[r2SCAN+rVV10] BN (boron nitride) (P-6m2, hexagonal): formation energy = -1.45 eV per atom; vs experiment: BN (hexagonal (graphite-like), P63/mmc): formation enthalpy -254 kJ/mol
[MACE-MPA-0 (machine-learned potential)] SnCdS3 (R3m, rhombohedral), sheet, 1-layer slab (remark: doubtful: it includes the strain energy of another functional's geometry): formation energy = -0.26 eV per atom